Computed values

Crystal  Space group  Method  Result
Rb₃Y₃HfS₈  R3̄m  r2SCAN+rVV10  mean Bader basin volume (Rb) 27.4 Å³; mean Bader basin volume (Y) 14.4 Å³; mean Bader basin volume (Hf) 12.5 Å³; mean Bader basin volume (S) 32.9 Å³
CaLa₂SnO  P4/mmm  r2SCAN+rVV10  site moments (Ca) 0.05 μB; site moments (La) 0.06 μB
RaPrCuS₃  Cmcm  r2SCAN+rVV10  volume 25.2 Å³ per atom
Sc₄Ni₂AlGe₄  C2/m  r2SCAN meta-GGA  reflectance (450 nm) 48 %; reflectance (550 nm) 51 %; reflectance (633 nm) 49 %; reflectance (650 nm) 49 %